{"formula": "Co2Cu2NiAl5", "sg": "P-1", "xc": "DFT (r2SCAN)", "ρ [g/cc]": 6.077, "avg. NN distance r_NN [angstrom]": 2.448, "lattice constant a [angstrom]": 6.430, "unit-cell edge length b [angstrom]": 6.461, "c-axis length [angstrom]": 6.463, "mean distance between the copper site and the 14 closest atoms [angstrom]": 2.675}
{"formula": "Re3Ru", "sg": "Imm2, orthorhombic", "xc": "PET-OMat-S (machine-learned potential)", "atomic volume [Å³ per atom]": 14.7}
{"formula": "Sr4In3Al", "sg": "Pmm2", "case": "+3.6% shear strain between [100] and [001]", "xc": "BEEF-vdW", "N(E) within ~0.2 eV of E_F [states/eV per atom]": 0.570, "E(ε) − E(0) [meV atom⁻¹]": 1.339, "shear stress [GPa]": 0.330}
{"formula": "CdMgSTe", "sg": "I-4m2", "case": "at 4 GPa", "xc": "DFT (r2SCAN)", "lattice constant a [angstrom]": 5.623, "c-axis length [angstrom]": 11.18, "ρ [g/cc]": 5.572, "avg. NN distance r_NN [angstrom]": 2.627, "shortest Cd–neighbor distance in the first coordination shell [angstrom]": 2.601, "maximum first-shell bond length around cadmium [angstrom]": 2.986}
{"formula": "Ti2TaMoRh2", "sg": "P4mm, tetragonal", "xc": "PET-OMat-S (machine-learned potential)", "enthalpy of formation [eV atom⁻¹]": -0.38}
{"formula": "Ir7Al3", "sg": "C2/m, monoclinic", "case": "(010) biaxial strain, ε = -2%", "xc": "DFT (PBEsol)", "atomic volume [Å³ per atom]": 13.5}
{"formula": "Cd3MgZn2Se5Te", "sg": "Cm, monoclinic", "case": "[100]–[010] shear strain: +1.5%", "xc": "DFT (r2SCAN)", "CBM effective mass [mₑ]": 0.12}
{"formula": "NpPt", "sg": "Cmcm", "case": "+3% biaxial strain in the (001) plane", "xc": "DFT (PBEsol)", "lowest optical phonon frequency at Γ (imaginary shown as negative) [1/cm]": 47.85}
{"formula": "NbVN", "sg": "P4/nmm, tetragonal", "xc": "MACE-MPA-0 (machine-learned potential)", "C44 [GPa]": 71.68, "Voigt-Reuss-Hill Poisson ratio ν_VRH": 0.325, "polycrystalline longitudinal sound velocity [km/s]": 7.356, "polycrystalline transverse sound velocity [km/s]": 3.745, "Debye temperature Θ_D from the average sound velocity [K]": 548.4}
{"formula": "CdCN2", "sg": "R-3m, rhombohedral", "case": "(0001) biaxial strain, ε = -1.6%", "xc": "vdW-DF-cx", "E(ε) − E(0) [meV atom⁻¹]": 2.882, "⟨σ_∥⟩ (tension positive) [GPa]": -2.197}
{"formula": "Ge6Se5Te", "sg": "C2/m, monoclinic", "case": "uniaxial strain ε = -0.5% along [010]", "xc": "DFT (r2SCAN)", "lattice constant a [angstrom]": 17.64, "unit-cell edge length b [angstrom]": 3.962, "c-axis length [angstrom]": 8.313, "ρ [g/cc]": 5.617, "avg. NN distance r_NN [angstrom]": 2.676, "shortest Ge–neighbor distance in the first coordination shell [angstrom]": 2.612}
{"formula": "LiTmNiSn", "sg": "F-43m, cubic", "xc": "PBEsol+SOC", "N(E) within ~0.2 eV of E_F [states/eV per atom]": 2.462, "maximum spin magnetic moment on a single atom [μB]": 1.309, "largest magnitude of the atomic orbital moment μ_L [μB]": 2.433}
{"formula": "LaLuS3", "sg": "Pnma, orthorhombic", "xc": "hybrid DFT (HSE06)", "ρ [g/cc]": 5.572, "avg. NN distance r_NN [angstrom]": 2.691, "lattice constant a [angstrom]": 7.335, "unit-cell edge length b [angstrom]": 9.902, "c-axis length [angstrom]": 6.731, "first-shell ⟨d⟩ at the S site [angstrom]": 2.752}
{"formula": "PtFeNi4", "sg": "Pmmm, orthorhombic", "xc": "MS-PBEl", "total magnetic moment per atom [μB per atom]": 1.01}
{"formula": "TiIr2", "sg": "Pnma, orthorhombic", "xc": "DFT (r2SCAN)", "polycrystalline transverse sound velocity [km/s]": 2.987, "Debye temperature Θ_D from the average sound velocity [K]": 405.9}
{"formula": "BaLi4Sb2", "sg": "R-3m", "case": "+2.25% shear strain between [0001] and [11-20]", "xc": "DFT (r2SCAN)", "computed energy gap [eV]": 0.81}
{"formula": "CaCoNi2Ga4", "sg": "R-3m, rhombohedral", "xc": "MACE-MPA-0 (machine-learned potential)", "lowest optical phonon frequency at Γ (imaginary shown as negative) [1/cm]": 81.38}
{"formula": "Ni5Sn", "sg": "R32, rhombohedral", "case": "spin polarisation off", "xc": "HISS", "atomic volume [Å³ per atom]": 11.7}
{"formula": "CrMnSe4", "sg": "C2/m", "xc": "r2SCAN+rVV10", "atomic volume [Å³ per atom]": 20.6}
{"formula": "RbCrTe2O8", "sg": "P-3, trigonal", "xc": "DFT (r2SCAN)", "enthalpy of formation [eV atom⁻¹]": -1.39}
{"formula": "CaZrPb2O6", "sg": "P4mm, tetragonal", "xc": "LDA+U", "computed energy gap [eV]": 1.01}
{"formula": "RuFe2ZnC", "sg": "P4/mmm, tetragonal", "case": "uniaxial strain ε = +2.4% along [001]", "xc": "DFT (r2SCAN)", "N(E) within ~0.2 eV of E_F [states/eV per atom]": 0.671, "spin polarisation of the electronic states near the Fermi level [%]": -42.10, "maximum spin magnetic moment on a single atom [μB]": 2.365}
{"formula": "Ag5Cu3", "sg": "I4mm, tetragonal", "xc": "r2SCAN+D3(BJ)-ATM", "atomic volume [Å³ per atom]": 15.0}
{"formula": "Au2PBi", "sg": "I-42d, tetragonal", "xc": "DFT (PBEsol)", "enthalpy of formation [eV atom⁻¹]": 0.09}
{"formula": "LaZn2GaAl", "sg": "Imm2, orthorhombic", "case": "at a pressure of 8 GPa", "xc": "DFT (r2SCAN)", "N(E) within ~0.2 eV of E_F [states/eV per atom]": 0.267}
{"formula": "Sc2Zr3Co2", "sg": "C2/m, monoclinic", "case": "at a pressure of 6 GPa", "xc": "DFT (r2SCAN)", "maximum first-shell bond length around zirconium [angstrom]": 2.721, "volumetric strain [%]": -5.512}
{"formula": "Dy2S2Te", "sg": "I4/mmm, tetragonal", "xc": "DFT (PBEsol)", "atomic volume [Å³ per atom]": 25.4}
{"formula": "H4FeNBr3", "sg": "P63, hexagonal", "xc": "DFT (PBEsol)", "N(E) within ~0.4 eV of E_F [states/eV per atom]": 0.365, "spin polarisation of the electronic states near the Fermi level [%]": -99.91, "maximum spin magnetic moment on a single atom [μB]": 3.427}
{"formula": "Zr4NbCN4", "sg": "R3m, rhombohedral", "xc": "DFT (r2SCAN)", "remark": "doubtful: the k-mesh, or the interpolation on it, may be too coarse", "N(E) within ~0.2 eV of E_F [states/eV per atom]": 0.317}
{"formula": "W2Au10Zn3Pd", "sg": "Amm2, orthorhombic", "case": "(001) biaxial strain, ε = -1%", "xc": "DFT (r2SCAN)", "lattice constant a [angstrom]": 5.870, "unit-cell edge length b [angstrom]": 7.569, "c-axis length [angstrom]": 11.81, "ρ [g/cc]": 16.70, "avg. NN distance r_NN [angstrom]": 2.762, "shortest Au–neighbor distance in the first coordination shell [angstrom]": 2.743}
{"formula": "ZnCoS2", "sg": "P-4m2, tetragonal", "case": "constrained to the ZnCoSe2 lattice", "xc": "hybrid DFT (HSE06)", "computed energy gap [eV]": 3.26}
{"formula": "CS2", "sg": "Cmce", "xc": "r2SCAN+D3(BJ)", "atomic volume [Å³ per atom]": 25.7}